Calculated properties

HSE06 on r2SCAN geometries gives an O atom (bonded to 2 Ga and 1 Zn; 3.09 Å from the defect) at an O vacancy holding one H (charge +1; as H on metal; the missing O was bonded to 1 In and 2 Ga; nearest metals Ga at 1.7 Å, In at 2.2 Å, Ga at 2.5 Å, Zn at 3.0 Å and Ga at 3.5 Å) in a-InGaZnO4 (low density, 5.53 g/cc) (remark: such values missed their lab check; a learned potential made the glass) a nuclear quadrupole coupling constant C_Q of ¹⁷O of 5.34 MHz.